Simulation summary

IrO2(100) on a PoO2(110) substrate by r²SCAN+rVV10 → shortest film–substrate distance 1.96 Å, dipole potential step across the interface 2.32 eV
Fm-3m ZrC(100) on Fm-3m SrS(100) by r²SCAN+rVV10 → shortest film–substrate distance 2.84 Å, dipole potential step across the interface 0.79 eV
Pa-3 PdSb2(110) on Fm-3m MgS(100) by r²SCAN+rVV10 → shortest film–substrate distance 2.69 Å, dipole potential step across the interface 0.52 eV
R-3m Pt2Te3(0001) on Ibam Ba2ZnBi2(110) by r²SCAN+rVV10 → shortest film–substrate distance 3.29 Å, dipole potential step across the interface 2.07 eV
SrSn2As2(0001) on a Ba4Ta2O9(0001) substrate by r²SCAN+rVV10 → shortest film–substrate distance 3.50 Å, dipole potential step across the interface 0.51 eV
YAg(111) on a ZrS2(0001) substrate by r²SCAN+rVV10 → shortest film–substrate distance 2.63 Å, dipole potential step across the interface -2.90 eV
Al(100) on a monoclinic Ga2O3(100) substrate by r²SCAN+rVV10 → shortest film–substrate distance 1.87 Å, dipole potential step across the interface 0.42 eV
Mo(110) on an InVO4(001) substrate by r²SCAN+rVV10 → shortest film–substrate distance 2.12 Å, dipole potential step across the interface 0.74 eV
Ag2F(10-10) on a Ga2AsP(100) [zincblende (110)] substrate by r²SCAN+rVV10 → shortest film–substrate distance 1.88 Å, dipole potential step across the interface -0.09 eV
Nb3S4(10-10) on a TiS3(10-1) substrate by r²SCAN+rVV10 → shortest film–substrate distance 2.54 Å, dipole potential step across the interface -1.17 eV
R-3m Ba2NF(10-14) on Fd-3m MgAl2O4(100) by r²SCAN+rVV10 → shortest film–substrate distance 1.79 Å
Zr(0001) on a Ge2Sb2Te5(0001) substrate by r²SCAN+rVV10 → shortest film–substrate distance 2.76 Å, dipole potential step across the interface 0.02 eV